wurtz-stannite Ag2HgGeS4 (Pmn21, orthorhombic); MACE-MPA-0+D3(BJ) (machine-learned potential); frequency of the lowest Γ-point optical mode (negative values denote imaginary frequencies) 18.87 cm⁻¹
BNH2 (P43212, tetragonal); r²SCAN+D3(BJ); directional harmonic mean hole mass ⟨1/mh*⟩⁻¹ 5.024 m₀
VSn (P213, cubic), fixed VGe cell; BEEF-vdW; DOS near EF (about ±0.2 eV) 0.563 states/eV per atom
C5N4 (R3c, rhombohedral), at 2 GPa; r²SCAN+D3(BJ) (remark: doubtful); directional harmonic mean hole mass ⟨1/mh*⟩⁻¹ 2.457 m₀
Ca2YSe3 (P-3m1); HSE06 hybrid DFT; second-order elastic constant C33 101.5 GPa; second-order elastic constant C44 50.35 GPa; νH 0.231; vL (polycrystal) 5.037 km s⁻¹; polycrystalline transverse sound velocity 2.980 km s⁻¹; Debye temperature derived from elastic moduli 335.8 K
Hf2Te (Cmcm, orthorhombic); HSE06 hybrid DFT; DOS near EF (about ±0.2 eV) 0.383 states/eV per atom
MoCo2Ti (I4/mmm, tetragonal); MACE-MPA-0 (machine-learned potential); second-order elastic constant C44 59.14 GPa; νH 0.360; vL (polycrystal) 5.702 km s⁻¹; polycrystalline transverse sound velocity 2.668 km s⁻¹; Debye temperature derived from elastic moduli 379.7 K
Co2Ag3Ni3 (Amm2, orthorhombic); HSE06 hybrid DFT; net spin moment 0.8 μB per atom
Fe5CoRh2 (I4/mmm); vdW-DF2; DOS near EF (about ±0.4 eV) 0.961 states/eV per atom; spin polarization near the Fermi level -44.24 %; maximum site-projected spin moment 2.767 Bohr magnetons
alpha-LiBi; SevenNet-l3i5 (machine-learned potential); V/N 24 A^3/atom
CsCrV2O7 (P2/c, monoclinic); r2SCAN meta-GGA; maximum site-projected spin moment 2.840 Bohr magnetons
FeIrNiGa (F-43m, cubic); SevenNet-0 (machine-learned potential); formation enthalpy -0.3 eV per atom
VPdAu (Pmmm, orthorhombic), uniaxially strained by +1% along [001]; r2SCAN meta-GGA; DOS near EF (about ±0.2 eV) 0.706 states/eV per atom; strain energy 0.882 meV atom⁻¹; uniaxial stress (+ tensile, − compressive) 1.882 GPa
NaNdO2 (R-3m, rhombohedral); DFT (PBEsol); V/N 15 A^3/atom
Ru2Al3 (I4/mmm, tetragonal), (001) biaxial strain, ε = -0.5%; OFR2; V/N 13 A^3/atom
In3AsSb2 (P-3m1, trigonal), P-3m1-ordered, unlike-pair fraction 17%; r2SCAN meta-GGA; formation enthalpy -0.1 eV per atom
La4Ga3 (R-3, rhombohedral); r²SCAN+SOC; V/N 28 A^3/atom
Cr2SnC (R3m); HSE06 hybrid DFT; V/N 14 A^3/atom
VW2S6 (Cm), on the lattice of TaW2S6; r²SCAN+D3(BJ) (remark: doubtful: the average over energy may be far from the value at the Fermi level itself, and can even change the other way); DOS near EF (about ±0.2 eV) 0.319 states/eV per atom
8H-ZnS, (11-20) biaxial strain, ε = -1.2%; N12; CBM effective mass 0.20 m₀; vs experimental value: unstrained ZnS (phase not stated): electron mass = 0.27 m_e (300 K, zincblende and wurtzite not distinguished)
BaLi4GeSi2 (P4/mmm); SevenNet-0 (machine-learned potential) (remark: doubtful: it relaxed to a cell whose proportions differ from the given one's by over 8%); second-order elastic constant C44 4.84 GPa; νH 0.311; vL (polycrystal) 3.708 km s⁻¹; polycrystalline transverse sound velocity 1.943 km s⁻¹; Debye temperature derived from elastic moduli 232.5 K
CdY2Cu2 (P4/mbm, tetragonal); r²SCAN+D3(BJ); DOS near EF (about ±0.2 eV) 0.827 states/eV per atom
Pt5Ag3 (Amm2, orthorhombic), (001) biaxial strain, ε = +0.5%; PET-OMat-S (machine-learned potential); strain energy 0.605 meV atom⁻¹; average in-plane normal stress (+ tensile, − compressive) 1.193 GPa
Xe (Fm-3m), at 2 GPa; HSE06+D3; calculated energy band gap 7.5 eV; vs experimental value: Xe (solid) at ambient pressure: band gap = 9.28 eV (ionization to conduction band bottom)
C14H18Br2At2N2 (P-1, triclinic), uniaxially strained by -0.75% along [100]; DFT (PBEsol) (remark: doubtful: the cell isn't fully relaxed); calculated energy band gap 2.4 eV
YCr2Si2 (I4/mmm, tetragonal), (001) biaxial strain, ε = +2%; DFT (PBEsol); V/N 16 A^3/atom
CaSnTi2O6 (P4mm, tetragonal); r2SCAN meta-GGA; directional harmonic mean hole mass ⟨1/mh*⟩⁻¹ 0.674 m₀
SrNi2P2 (I4/mmm, tetragonal), (110) biaxial strain, ε = -1.2%; r2SCAN meta-GGA; V/N 17 A^3/atom
Au6AgAl2 (Fmmm, orthorhombic); MS-B86bl; DOS near EF (about ±0.2 eV) 0.252 states/eV per atom
Sc2Ti2BiSb (Cmcm); r2SCAN meta-GGA; V/N 22 A^3/atom
ordered Fe7Al0.5Ga0.5 (Cmmm, orthorhombic); DFT (PBEsol); frequency of the lowest Γ-point optical mode (negative values denote imaginary frequencies) 90.56 cm⁻¹
LiMgPtPb (F-43m); MACE-MPA-0 (machine-learned potential); vL (polycrystal) 3.245 km s⁻¹; polycrystalline transverse sound velocity 1.654 km s⁻¹; Debye temperature derived from elastic moduli 209.9 K